First-principles data

Q: What does r2SCAN+rVV10 give for a 6-layer stack of WSe2 in AbA BcB CaC BcB CaC AbA stacking (sites lettered from the bottom, anions in capitals) (remark: not checked against measurements)?
A: The interlayer binding energy (per interface) is 21.92 meV/Å².

Task: estimate the rev-vdW-DF2 result for a 4-layer stack of H-MoTe2 in AbA BcB CbC AcA stacking (bottom-up stacking notation, uppercase anions) (remark: not checked against measurements; sensitive to the choice of valence shells).
Answer: interlayer binding energy (per interface) 23.21 meV/Å²

Task: estimate the LDA result for a bilayer of MoSiGeN4 (N-Si-N-Mo-N-Ge-N from the bottom) on MoSi2N4 sliding from AbBcBbA BaAcAaB to AbBcBbA CbBaBbC stacking (sites lettered from the bottom, anions in capitals, strained to a common lattice) (remark: not checked against measurements; the LDA lacks long-range dispersion).
Answer: interlayer binding energy (in AbBcBbA BaAcAaB stacking) 12.53 meV/Å²

Task: estimate the optB86b-vdW result for an antiparallel bilayer of GaS sliding from AbbA BaaB to AbbA CbbC stacking (sites lettered from the bottom, anions in capitals) (remark: not checked against measurements; this method probably binds layers somewhat too strongly).
Answer: interlayer binding energy (in AbbA CbbC stacking) 19.06 meV/Å², sliding barrier (out of AbbA CbbC stacking) 13.30 meV per unit cell, sliding barrier per area (out of AbbA CbbC stacking) 1.191 meV/Å² and sliding barrier (out of AbbA BaaB stacking) 12.86 meV per unit cell